According to HSE06, interstitial B in cubic Y2O3 (space group Ia-3) (remark: a lower state may be missing; a charge may not be stable; the carriers may be the host's own; a further charge may be stable; this method missed its lab check) has a minimum stable charge q_min of -3 e. At the r²SCAN on HSE06 geometries level, C on O's site next to interstitial Cu in alpha-Al2O3 (space group R-3c) (charge 0, spin 1/2, about C1 symmetry, nucleus: O with 4 Al at 1.88 to 2.14 Å and 1 Cu at 2.10 Å, 2.1 Å from the atom with the most spin) (remark: in a test radical the isotropic part was over 25% off the all-electron value) shows an isotropic ¹⁷O HFCC of -17.7 MHz and a uniaxial hyperfine constant b of the oxygen-17 nucleus (A∥ = a + 2b) of -5.72 MHz.